Task: estimate the r2SCAN result for phi-In2Ag (I4/mcm).
Answer: lattice constant a 6.927 Å and lattice constant c 5.613 Å
Experimentally, In2Ag (I4/mcm) has a = 6.883, c = 5.615 Å (CuAl2 type).

Q: What does PET-MAD-S 1.6 (machine-learned potential) give for GaIn2PSb2 (I-4m2)?
A: The formation energy is -0.24 eV/atom.

Q: What does HSE06 give for the (001) facet of Re4YSi2 (P42/mnm) (film thickness 8.2 Å)?
A: The density of states within about 0.2 eV of the Fermi level is 0.427 states/eV per atom.

Q: What does r2SCAN give for the (101) surface of VW (P4/nmm) (8.2 Å film)?
A: The surface energy is 3.30 J/m2.

Task: estimate the PBEsol result for the (110) facet of Ga3RhSc4 (P4/mmm) (film thickness 9.3 Å).
Answer: surface energy 1.42 J/m2

Q: What does HSE06 give for the point defect Ta_Ni in B2 nickel monoaluminide (1/16 substitution)?
A: The density of states within about 0.4 eV of the Fermi level is 0.348 states/eV per atom.

Task: estimate the HSE06 result for the point defect Ge_Ga (site 1 of 2) in Ga2In5As7 (R3m) (x_Ge = 25%) (remark: doubtful: the moment doesn't fit the electron count, so bands are partly filled on this k-mesh).
Answer: theoretical gap between filled and empty levels 0.000 eV, net spin moment of the cell 0.703 μB and largest spin moment on one atom 0.166 μB

Task: estimate the PBEsol result for Li substituting for Ag in PdAu4Ag4 (I4/mmm) (1 in 12).
Answer: substitution energy -0.96 eV